{"compound": "Ge(100)-(2×1) surface with every surface dimer terminated by one Cl per atom", "system": "etch step (*Ge)2GeCl2 + Br(g) → (*Ge)GeBrCl2 + *Ge• (Br• breaking the Ge-Ge back bond; once the site has reacted with 1 Cl2), lateral cell area of 1.28 nm²", "method": "r2SCAN+rVV10", "remark": "includes the strain of a crowded layer", "new Ge–Br bond length in the product [Å]": 2.32}